First-principles data

the aqueous cleavage of the Ge-Si bond of GeH(SiH3)(OH)-SiH3 (a cluster model of SiGe) by water (helped by NH3), 3 further explicit waters, etchant at 1 mol/L, associative path; ωB97M-V/SMD//B3LYP-D4 (remark: this method missed its lab check; ωB97M-V's barriers for Ge and SiGe are far above those from measured etch rates); Gibbs free energy barrier at 25 °C (largest rise from the reactants or any preceding minimum) 124.5 kJ/mol; log10 of the Eyring rate constant per bond (s⁻¹) at 25 °C and 1 M etchant -9.0; base-10 logarithm of the second-order rate constant per bond in L/(mol·s) from the Eyring equation at 25 °C and infinite dilution -9.0
gaseous Ge(dmae)2, name: bis(2-dimethylaminoethoxo)germanium; ωB97X-D3(BJ); center-to-ligand Ge-O separation 1.869 Å; center-to-ligand Ge-N separation 2.402 Å; θ(N–Ge–N) 151 deg; θ_min(N–Ge–O) 79 deg; maximum N–Ge–O valence angle 82 deg; θ(O–Ge–O) 99 deg
Si(100)-(2×1), with one NH2 and one H on each dimer, and every NH2 on the same side of the row, band of the C-H stretch of CH2 bonded to C and N (the higher in wavenumber of 2 such; 3 modes per cell) at the reacting site after the step N-H* + Hf(NEtMe)4 → N-Hf(NEtMe)3* + HNEtMe, 1.2 nm² cell; r2SCAN+rVV10 (remark: not checked against measurements; the product may have lower forms); surface-normal component of the infrared intensity per cell 12 km/mol
polar Pca2₁ Hf0.5Zr0.5O2 with cation-site fractions of 6.25% Sr and 12.5% Ta, stress-free, single Hf13Zr13Ta4Sr2O64 special quasirandom structure, collective polarization reversal through the Pbcm intermediate with oxygen crossing the cation planes; LDA (remark: the same calculation in r2SCAN+rVV10 missed its lab check; real films switch at far lower fields); intrinsic coercive field from the maximum slope of the switching path, forward 14.6 MV/cm; intrinsic coercive field from the maximum slope of the switching path, backward 16.8 MV/cm